Computed values

* ZrTaIr2 (Pmma): r2SCAN meta-GGA CIELAB lightness 78, CIELAB a* 1, yellowness (b*) 2, C* value in CIELAB color space 2
* orthorhombic PdCu₅Ge₂ (Pbam, No. 55): r2SCAN meta-GGA CIELAB lightness 85, CIELAB a* 1, yellowness (b*) 19, C* value in CIELAB color space 19
* monoclinic Y₅BiS₄ (C2/m, No. 12): r2SCAN meta-GGA CIELAB lightness 59, CIELAB a* 18, yellowness (b*) 7, C* value in CIELAB color space 19
* tetragonal Ti₂TaCo (P4/mmm, No. 123): r2SCAN meta-GGA CIELAB lightness 79, CIELAB a* 3, yellowness (b*) 1, C* value in CIELAB color space 3
* orthorhombic YScAu (Pnma, No. 62): r2SCAN meta-GGA CIELAB lightness 74, CIELAB a* 5, yellowness (b*) 1, C* value in CIELAB color space 5
* tetragonal Sc₄RuZn₃ (P4/mmm, No. 123): r2SCAN meta-GGA CIELAB lightness 73, CIELAB a* 3, yellowness (b*) 0.00, C* value in CIELAB color space 3
* Na3N (Pm-3m): r2SCAN+rVV10 CIELAB lightness 51, CIELAB a* 11, yellowness (b*) -29, C* value in CIELAB color space 31
* monoclinic La₆AsP₅ (C2/m, No. 12): r2SCAN+rVV10 CIELAB lightness 63, CIELAB a* 3, yellowness (b*) 1, C* value in CIELAB color space 3
* tetragonal LaPdAuGe₂ (P4/nmm, No. 129): r2SCAN meta-GGA CIELAB lightness 76, CIELAB a* -5, yellowness (b*) 3, C* value in CIELAB color space 6
* tetragonal LaNiGa₃ (I4̄m2, No. 119): r2SCAN meta-GGA CIELAB lightness 76, CIELAB a* -4, yellowness (b*) 0.00, C* value in CIELAB color space 4
* Nb3RuIr2 (Cmmm): r2SCAN meta-GGA CIELAB lightness 82, CIELAB a* -2, yellowness (b*) -3, C* value in CIELAB color space 4
* rhombohedral Zr₂V₃W (R3̄m, No. 166): r2SCAN meta-GGA CIELAB lightness 83, CIELAB a* -1, yellowness (b*) 1, C* value in CIELAB color space 2